DFT results

## α-cristobalite SiO2(101) with 4.9 single silanols per nm², reaction O-H* + W(NtBu)2(NMe2)2 → O-W(NtBu)(NHtBu)(NMe2)2* (addition across a double bond), 1.63 nm² cell
rev-vdW-DF2//r2SCAN+rVV10 results
remark: not checked against measurements
reactant adsorption energy (negative if bound): -1.05 eV
energy of reaction from isolated reactants to product: -1.32 eV
reaction energy referenced to the separated reactants, for the most favorable site found: -1.55 eV